Computed values

Formula  System  Method  Remark  ΔE_HOMO relative to the polar Pca2_1 phase, aligned at the anions [eV]  E_CBM − E_CBM(polar Pca21 phase), aligned at the anions [eV]
HfO2:Mg,Mo (6.25 and 6.25 cat%, respectively) in the monoclinic P21/c phase  stress-free, Hf28Mg2Mo2O64 SQS supercell, one configuration  HSE06 on r2SCAN+rVV10 geometries  not checked against measurements  0.02  -0.10
Hf0.5Zr0.5O2:Mg,Ta (6.25 and 12.5 cat%, respectively) in the monoclinic P21/c phase  stress-free, Hf13Zr13Ta4Mg2O64 SQS supercell, one configuration  HSE06 on r2SCAN+rVV10 geometries  not checked against measurements  -0.14  -0.07
monoclinic P21/c ZrO2 with 3.12% Sr substitution on the cation sublattice and, on the O sublattice, 1.56% charge-compensating plus 3.12% uncompensated vacancies  stress-free, Zr31SrO61 SQS supercell, one configuration  HSE06 on r2SCAN+rVV10 geometries  not checked against measurements  0.63  -0.08